We ran DFT (LDA) on KRuO3 (R-3) (+3% biaxial strain in the (0001) plane) (remark: doubtful: the average over energy may be far from the value at the Fermi level itself, and can even change the other way) and found that its density of states within about 0.2 eV of the Fermi energy is 0.541 states/eV per atom.

We ran r2SCAN+SOC on orthorhombic Ru₃Pt (Imm2) and found that its density of states within about 0.2 eV of the Fermi energy is 1.043 states/eV per atom and its Fermi-surface average of v_F is 3.866 10⁵ m/s.

When monoclinic Ti₅In₂ (C2/m) (uniaxially strained by -3% along [001]) is calculated with DFT (r2SCAN), the density of states within about 0.2 eV of the Fermi energy is 0.921 states/eV per atom, the E_strained − E_unstrained is 5.776 meV/atom and the uniaxial stress (tension positive) is -3.065 GPa.

When cubic lithium peroxide (F-43m) is calculated with MS2, the density of states within about 0.2 eV of the Fermi energy is 1.921 states/eV per atom, the Fermi-surface average of v_F is 1.622 10⁵ m/s and the relative total energy (P63/mmc phase taken as zero) is 876.8 meV/atom.

We ran DFT (PBEsol) on rhombohedral Ir₃AlB (R-3m) (same cell size and shape as Ir₃InB) and found that its density of states within about 0.2 eV of the Fermi energy is 0.633 states/eV per atom.

We ran DFT (PBEsol) on cubic lead telluride (F-43m) (same cell size and shape as HgTe) and found that its density of states within about 0.2 eV of the Fermi energy is 0.294 states/eV per atom, its Fermi-surface average of v_F is 5.219 10⁵ m/s, its elastic stiffness coefficient c11 is 51.86 GPa, its elastic stiffness coefficient c12 is 91.30 GPa and its elastic stiffness coefficient c44 is -50.24 GPa.

We ran DFT (PBEsol) on tetragonal Fe₃Ni₅ (P4/mmm) (3 GPa) and found that its density of states within about 0.2 eV of the Fermi energy is 0.785 states/eV per atom, its degree of spin polarisation around E_F is -41.25 % and its maximum atom-resolved spin moment is 2.503 μ_B.

Measurements on Mn2N (orthorhombic, Pbcn) find an ordered moment of 1.6 μB (for Mn, 120 K). We ran MS2 on orthorhombic dimanganese nitride (Pnnm) and found that its density of states within about 0.2 eV of the Fermi energy is 0.543 states/eV per atom, its degree of spin polarisation around E_F is -14.55 % and its maximum atom-resolved spin moment is 2.418 μ_B.